Simulation summary

Mg$_2$CaSb$_2$ (P$\bar{3}$m1, No. 164), lattice fixed to that of CaMg$_2$Bi$_2$ by DFT (PBEsol) → CBM effective mass 0.29 m_e
Ge2SiN4 (Cc) by optB88-vdW → CBM effective mass 0.31 m_e